DFT results

We ran ωB97M-V//ωB97X-D3(BJ) on gaseous PtMe2(PMe3)⁺ (cation of: dimethyl(trimethylphosphine)platinum) and found that its multiplicity of the electronic ground state is 2.
When gaseous Fe(CO)3(thf)⁻ (anion of: tricarbonyl(tetrahydrofuran)iron) is calculated with ωB97M-V//ωB97X-D3(BJ) (remark: spin-contaminated), the multiplicity of the electronic ground state is 2.
When gaseous WH4Br is calculated with ωB97M-V//ωB97X-D3(BJ), the ground-state spin multiplicity (2S+1) is 2.
We ran ωB97M-V//ωB97X-D3(BJ) on gaseous CoH(Me-amd) (Me-amd: N,N'-dimethylacetamidinate) and found that its ground-state spin multiplicity (2S+1) is 4.